How well do first-principles methods describe rock-salt ScC (Fm-3m)?

### Band gap
| source | value | notes |
|---|---|---|
| measured | 0 eV | a metal, no gap |
| PBE | 0.00 eV | calculated |
| optB88-vdW | 0.00 eV | calculated |
| r²SCAN+D3(BJ) | 0.00 eV | calculated |
| rSCAN | 0.00 eV | calculated |
| LDA | 0.00 eV | calculated |
| WC | 0.00 eV | calculated |
| r2SCAN | 0.00 eV | calculated |
| rVV10 | 0.00 eV | calculated |
| PW91 | 0.00 eV | calculated |
| BLYP | 0.00 eV | calculated |
| PBEsol | 0.00 eV | calculated |
| r²SCAN+rVV10 | 0.00 eV | calculated |

### Density
| source | value | notes |
|---|---|---|
| measured | 3.59 g/cm³ | - |
| r²SCAN+rVV10 | 3.72 g/cm³ | calculated |
| PBE | 3.69 g/cm³ | calculated |
| PBEsol | 3.792 g/cm³ | calculated |
| r2SCAN | 3.69 g/cm³ | calculated |